| formula | space group | theory | colour CIELAB (L*) | colour CIELAB (a*) | colour CIELAB (b*) | colour CIELAB (C*) |
|---|---|---|---|---|---|---|
| ordered Ba0.75Ca0.25Mg2 | R3m, rhombohedral | r2SCAN | 84 | 7 | 9 | 11 |
| Sc3Zr2S8 | C2/m | r2SCAN | 62 | -4 | -5 | 6 |